Computed values

## adsorbed Al(CH3CH(CH2)CH3)I2 on γ-TiAl(110) with Al termination
rev-vdW-DF2 results
remark: some starts fell apart, so it may be short-lived
shortest Al–Ti bond length between adsorbate and surface: 2.76 Å
shortest bond from adsorbate Al to surface Al: 2.94 Å
shortest I–Al bond length between adsorbate and surface: 2.70 Å
Al–C bond length in the adsorbate: 2.01 Å
intra-adsorbate C–C bond length: 1.53 Å
r_max(Al–I), adsorbate-internal bonds: 3.02 Å

## non-crystalline In–Ga–Zn oxide with [In]:[Ga]:[Zn] = 1:3:6, O atom (bonded to 1 In, 1 Ga and 1 Zn at 1.82 to 2.16 Å), quenched, defect-free, sample ID 1
r2SCAN with semicore states results
remark: such values missed their lab check; a learned potential made the glass
¹⁷O QCC (C_Q): 4.22 MHz

## β-Si3N4(0001) with 6.0 F and 6.0 NH per nm², recoil ejection of H from the surface, H knocked outward at 0° to the surface normal, starting 0.45 Å below the highest atom, 1 H-N bond to the substrate, 1.50 nm² supercell at 0 K
HSE06 on r2SCAN geometries results
remark: not checked against measurements
single-point removal energy of neutral H with no geometry optimization: 5.13 eV

## Pca2₁ HfO2 with 3.12% Ba on cation sites, compensated by vacancies on 1.56% of O sites, (111) film, -1% biaxial strain, Hf31BaO63 SQS cell, single domain, axis 1 = long axis, axis 3 ∥ P (fluorite reference)
DFT-r2SCAN results
remark: not checked against measurements
elastic stiffness constant C44: 95 GPa
elastic stiffness constant C55: 91 GPa
elastic stiffness constant C66: 128 GPa

## a free-standing (111) film of 5 cation layers cut from polar orthorhombic (Pca21) HfO2, polar axis c, with 2 × (O replaced by NH) on each face per 45 Å² cell
one-shot HSE06 on r2SCAN+rVV10 orbitals and geometries results
remark: not checked against measurements
E_rel of the parent crystal (reference: bulk monoclinic P21/c): 71.9 meV per cation

## wurtzite AlN with Mg on 8.33% of the cation sites and Zr on 8.33% of the cation sites, (0001) film at -3% biaxial strain, one quasi-random Al40Mg4Zr4N48 cell
DFT-PBEsol results
remark: the same calculation in r2SCAN+rVV10 missed its lab check
ε_∞,⊥: 4.96
ion-clamped dielectric constant parallel to c: 5.28

## gas-phase electron-impact dissociative ionization WCl4(OH) + e⁻ → Cl⁺ + WCl3(OH) + 2e⁻
PBE0-D3(BJ)//ωB97X-D3(BJ) results
remark: not checked against measurements
thermochemical threshold at 0 K: 16.18 eV

## H3O⁺-mediated Si–N hydrolysis in the SiN_x cluster model Si(NH2)2(OH)-NHSiH3 in aqueous acid, 3 additional explicit H₂O, etchant at 1 mol L⁻¹, associative reaction path
ωB97M-V/C-PCM//B3LYP-D4 results
remark: this method missed its lab check; probably overstates the barrier, as another protonated group would leave first; ωB97M-V's Si-N barriers are far below those from measured etch rates
ΔG‡ at 25 °C (maximum rise in G from the reactants or any prior minimum): 56.4 kJ/mol
lg(k/s⁻¹) per bond from Eyring theory at 25 °C and c(etchant) = 1 mol/L: 2.9

## 4H-SiC(0001) with each outermost Si atom capped by a single OH, reaction O-H* + MoF6 → O-MoF5* + HF, surface cell area 0.98 nm², p = 10 Pa
transition-state theory on optB88-vdW//r2SCAN+rVV10 results
remark: r2SCAN+rVV10 missed its lab check on sticking probabilities; a higher saddle may lie on the way; on the hexagonally stacked one of this polytype's two terraces
log10 k_r (reverse reaction, k_r in s⁻¹) at 250 °C: 8.0
log10 of the reactive sticking probability at 250 °C: -5.0

## AlCl3 adsorbed on the hydroxylated (0001) surface of α-Al2O3, with 15.3 bridging OH groups per nm², non-dissociative adsorption, θ = 0.73 nm⁻²
HSE06-D3//r2SCAN+rVV10 results
remark: not checked against measurements; counts from the monomer, though the vapour can be largely dimers
ΔE_ads (negative means binding): -2.73 eV

## amorphous Ga-Zn mixed oxide with a molar Ga-to-Zn ratio of 1:2, Zn atom (bonded to 4 O; 3.65 Å from the defect) at an O vacancy holding one H (charge +1; as H on metal; the missing O was bonded to 2 Ga and 1 Zn; nearest metals Ga at 1.8 Å, Zn at 1.9 Å, Zn at 2.5 Å, Ga at 3.2 Å and Zn at 3.6 Å)
HSE06 on r2SCAN geometries results
remark: such values missed their lab check; a learned potential made the glass; includes a lasting rearrangement of the glass
C_Q(⁶⁷Zn): 29.2 MHz

## Ce-substituted Pca2₁ ZrO2, 6.25% of cation sites, film orientation (001), biaxial strain -3%, one Zr30Ce2O64 SQS, switching path: uniform, via Pbcm, oxygen through the cation planes
HSE06 on r2SCAN+rVV10 geometries results
remark: not checked against measurements
ferroelectric switching barrier: 118.2 meV per formula unit

## amorphous In-Zn mixed oxide with a molar In-to-Zn ratio of 1:5, O atom (bonded to 1 In and 3 Zn; 3.06 Å from the defect) at interstitial H (charge +1; as a hydroxyl; nearest metals Zn at 2.4 Å, Zn at 2.4 Å, Zn at 2.6 Å, Zn at 2.7 Å and Zn at 2.7 Å)
HSE06 on r2SCAN geometries results
remark: such values missed their lab check; a learned potential made the glass
¹⁷O QCC (C_Q): 1.94 MHz

## aqueous cleavage of the Si-H bond of Si(SiH3)(NH2)(OH)-H (a cluster model of silicon with nitrogen) by water, neat H₂O, associative path, 3 added explicit H₂O
r2SCAN-D4/SMD//B3LYP-D4 results
remark: this method missed its lab check; the change with temperature is unreliable; probably overstates the barrier, as another protonated group would leave first
log10 of the Eyring rate constant per bond (s⁻¹) in pure water at 80 °C: 3.2
log10 of the Eyring rate constant per bond (s⁻¹) in pure water at 160 °C: 3.8

## α-cristobalite SiO2(101) with 4.9 single silanols per nm², etch step (*NH)(*O)2SiF + HF(g) + H2O(g) → (*NH)(*O)SiF2 + *OH + H2O(g) (HF breaking the Si-O back bond, with H2O as the proton's relay; NH in place of one of the site's O neighbours), 1.63 nm² cell
rev-vdW-DF2//r2SCAN+rVV10 results
remark: not checked against measurements; a better way to the gas may need less
desorption energy of the gas-phase product: 0.67 eV

## Mo(110)/a-Al2O3/Mo(110), O atom (bonded to 3 Al at 1.83 to 1.91 Å and 1 Mo at 2.23 Å; 2.2 Å into the amorphous Al2O3 from the electrode's outer plane) in a stack
PBEsol ΔSCF on r2SCAN geometries results
remark: atoms' shifts narrowly missed their lab check; one small model of the interface; the stack has a lower, rebuilt form; the oxide's binding energies are probably too high
oxygen 1s photoelectron binding energy E_b below the Fermi level, calibrated to one experimental reference line: 531.51 eV

## W(110) with its terrace covered by 8.0 F per nm², etch step *WF3 + *F → WF4(g) (the W is an adatom, and takes F from the terrace), 1.13 nm^2 surface supercell
RPBE//r2SCAN+rVV10 results
remark: not checked against measurements; a higher saddle may lie on the way
energy barrier: 0.97 eV
E_TS − E_products(ads): 0.86 eV

## peroxide defect formed by hole self-trapping (charge state +2) in low-density a-InGaZnO4 (4.75 g/cm³), on atoms within a few angstroms of one oxygen site at the valence band top, originally bonded to zinc at 1.92 and 1.94 Å and indium at 2.12 Å
DD-PBE0 results
remark: a learned potential made the glass; not checked against measurements, and a related check on crystals missed; one site in one model; includes a lasting rearrangement of the glass
transition level ε(+2/0) measured down from the CBM: 2.37 eV
transition level ε(+2/0) measured from the VBM: 1.72 eV

## two-atom system of uncharged H and Os in free space, lowest-energy spin-unrestricted solution found
scalar-relativistic r2SCAN results
excess of α over β electrons at an interatomic distance of 0.3 Å: 3
excess of α over β electrons at an interatomic distance of 0.35 Å: 3
excess of α over β electrons at an interatomic distance of 0.4 Å: 3
excess of α over β electrons at an interatomic distance of 0.45 Å: 3
excess of α over β electrons at an interatomic distance of 0.5 Å: 3
excess of α over β electrons at an interatomic distance of 0.6 Å: 3

## non-crystalline In–Ga–Zn oxide with [In]:[Ga]:[Zn] = 1:3:2, In atom (bonded to 6 O; 2.42 Å from the defect) at interstitial H (charge +1; as a hydroxyl; nearest metals Zn at 2.4 Å, In at 2.4 Å, Zn at 2.5 Å, Zn at 2.7 Å and Zn at 2.7 Å)
HSE06 on r2SCAN geometries results
remark: such values missed their lab check, which had only other elements; a learned potential made the glass
¹¹⁵In quadrupolar coupling constant C_Q: 278 MHz

## amorphous In-Zn oxide (In:Zn = 1:3), O atom (bonded to 1 In and 3 Zn; 3.24 Å from the defect) at an O vacancy (charge 0; the missing O was bonded to 1 In and 3 Zn; nearest metals Zn at 1.8 Å, Zn at 1.8 Å, Zn at 1.8 Å, In at 2.2 Å and Zn at 3.1 Å)
LAK on r2SCAN geometries results
remark: such values missed their lab check; a learned potential made the glass; includes a lasting rearrangement of the glass
¹⁷O QCC (C_Q): 1.59 MHz

## AlN(10-10), with one NH2 on each top Al and one H on each top N, after adsorbing 8.6 HF per nm², 0.93 nm^2 surface supercell
r2SCAN+rVV10 results
remark: a rebuilt layer, which a real surface needn't reach
mean Bader charge before the modification, lifted surface N bonded to 1 H of the added atoms: -1.55 e
Bader charge after modification (mean), lifted surface N bonded to 1 added H: -1.23 e

## single oxygen vacancy flanked by 2 N that substitute for 2 O, near the interface of amorphous Al2O3 on amorphous InGaZnO4, distance from interface 1 into the amorphous InGaZnO4: 1.5 Å
DFT-r2SCAN results
remark: one site in one model; one charge is only metastable; the glass itself may hold the carrier; the same calculation in HSE06 missed its lab check
+2/+1 CTL referenced to the VBM of amorphous InGaZnO4: 1.94 eV

## Ru(0001), with a quarter layer of O in hcp hollows (2×2), C atom (bonded to 3 H and Si; C-Si 1.87 Å; one of 3 alike) of intact adsorbed SiMe4, coverage 0.99 per nm²
r2SCAN on r2SCAN+rVV10 geometries results
remark: the hole is probably overscreened in this small cell
final-state Bader charge of C, including the core-hole charge: -1.40 e
adsorbate's uptake of Bader electrons in response to core ionisation (overstates the charge transfer): 0.22